DFT results

Sr2Rh2Al in C2/c by DFT (r2SCAN) => magnetic moment 0.00 μB per atom
LaSbTe in P4/nmm by DFT (LDA) => magnetic moment 0.00 μB per atom
orthorhombic Ge1 O4 Si1 in C2221, No. 20 by DFT (r2SCAN) => magnetic moment 0.00 μB per atom
hexagonal Na1 Pb1 Pr1 in P63/mmc, No. 194 by DFT (r2SCAN) (remark: 4f moments left out) => magnetic moment 0.00 μB per atom
monoclinic O11 S2 V2 in C2/c, No. 15 by r2SCAN+rVV10 => magnetic moment 0.00 μB per atom
cubic Cu4 Dy1 In1 in F-43m, No. 216 by DFT (r2SCAN) (remark: 4f moments left out) => magnetic moment 0.00 μB per atom
orthorhombic Cu1 Na3 Te2 in Pnma, No. 62 by r2SCAN+rVV10 => magnetic moment 0.00 μB per atom
tetragonal Cu1 Ga1 Ge1 Te4 in I-4, No. 82 by DFT (r2SCAN) => magnetic moment 0.00 μB per atom